Calculated properties

r2SCAN predicts that Y₄MgRh (F4̄3m) has an average partial charge on yttrium by Bader partitioning of 0.99 e and an average partial charge on rhodium by Bader partitioning of -2.79 e.
r2SCAN gives LaYC₃ (I2₁3) an average partial charge on lanthanum by Bader partitioning of 1.53 e, an average partial charge on yttrium by Bader partitioning of 1.72 e and an average partial charge on carbon by Bader partitioning of -1.08 e.
r2SCAN+rVV10 gives CsHgAsS₃ (P2₁/c) an average partial charge on cesium by Bader partitioning of 0.84 e, an average partial charge on mercury by Bader partitioning of 0.54 e, an average partial charge on arsenic by Bader partitioning of 0.79 e and an average partial charge on sulfur by Bader partitioning of -0.72 e.
r2SCAN+rVV10 predicts that Cs₂Mg₃S₄ (Ibam) has an average partial charge on cesium by Bader partitioning of 0.81 e, an average partial charge on magnesium by Bader partitioning of 1.66 e and an average partial charge on sulfur by Bader partitioning of -1.65 e.
r2SCAN gives Ag4AsSe3 (Cc) an average partial charge on silver by Bader partitioning of 0.28 e, an average partial charge on arsenic by Bader partitioning of 0.33 e and an average partial charge on selenium by Bader partitioning of -0.49 e.
r2SCAN+rVV10 gives C₂₆H₃₆N₂O₂ (P1̄) an average partial charge on carbon by Bader partitioning of 0.10 e, an average partial charge on hydrogen by Bader partitioning of 0.05 e, an average partial charge on oxygen by Bader partitioning of -1.22 e and an average partial charge on nitrogen by Bader partitioning of -1.08 e.
r2SCAN gives CaAgGa₂ (Cmcm) an average partial charge on calcium by Bader partitioning of 1.38 e, an average partial charge on silver by Bader partitioning of -0.71 e and an average partial charge on gallium by Bader partitioning of -0.33 e.
r2SCAN+rVV10 gives Cs5S2I (I4/mcm) an average partial charge on cesium by Bader partitioning of 0.75 e, an average partial charge on sulfur by Bader partitioning of -1.46 e and an average partial charge on iodine by Bader partitioning of -0.82 e.
r2SCAN+U predicts that pyrochlore Lu₂Mn₂O₇ has an average partial charge on lutetium by Bader partitioning of 2.23 e, an average partial charge on manganese by Bader partitioning of 2.04 e and an average partial charge on oxygen by Bader partitioning of -1.22 e.
r2SCAN+rVV10 predicts that C₁₂H₁₆INO₂S (P2₁) has an average partial charge on carbon by Bader partitioning of 0.01 e, an average partial charge on hydrogen by Bader partitioning of 0.05 e, an average partial charge on oxygen by Bader partitioning of -1.39 e, an average partial charge on nitrogen by Bader partitioning of -1.35 e, an average partial charge on sulfur by Bader partitioning of 3.18 e and an average partial charge on iodine by Bader partitioning of -0.01 e.
r2SCAN+U+rVV10 gives C₇H₁₀CoN₂O₁₁ (P1̄) an average partial charge on nitrogen by Bader partitioning of 0.31 e, an average partial charge on hydrogen by Bader partitioning of 0.54 e, an average partial charge on cobalt by Bader partitioning of 1.49 e, an average partial charge on carbon by Bader partitioning of 0.46 e and an average partial charge on oxygen by Bader partitioning of -0.98 e.
r2SCAN+rVV10 predicts that CsCaSbI₆ (P312) has an average partial charge on cesium by Bader partitioning of 0.84 e, an average partial charge on calcium by Bader partitioning of 1.52 e, an average partial charge on antimony by Bader partitioning of 1.10 e and an average partial charge on iodine by Bader partitioning of -0.58 e.